Simulation summary

crystal  symmetry  case  theory  remark  surface energy γ [J m-2]
monoclinic Nd2SiO5 (20-1) surface  C2/c, #15  -  r²SCAN  -  0.96
Al2TeO6  Pnma  (101) surface  r²SCAN  -  1.05
rhombohedral Hf6Rh7As3Te4 (12-32) surface  R3, #146  -  r²SCAN  may be polar  1.50
Be2TeSe  Pca21  (100) surface  r²SCAN+rVV10  -  0.73
Ba2Sr2Ca2H7Cl4F  Pccm  (010) surface  r²SCAN  -  0.19
orthorhombic TiTaN3 (061) surface  Cmcm, #63  -  GGA-PBEsol  -  1.49
monoclinic Al2Si2O7 (111) surface  C2/m, #12  -  r²SCAN  perhaps lowered by a distortion  0.70
orthorhombic Y2NiN (111) surface  Cmcm, #63  without spin polarization  r²SCAN  -  1.03
orthorhombic SrLaGa3O7 (111) surface  Cmm2, #35  -  r²SCAN  -  1.18
tetragonal Zn3CoSe4 (100) surface  P-4m2, #115  -  r²SCAN  -  0.49
tetragonal Cu2GaBTe4 (102) surface  I-4, #82  -  r²SCAN+rVV10  -  0.54
Sc23MoTeSe23S24  P1  (011) surface  r²SCAN  -  0.23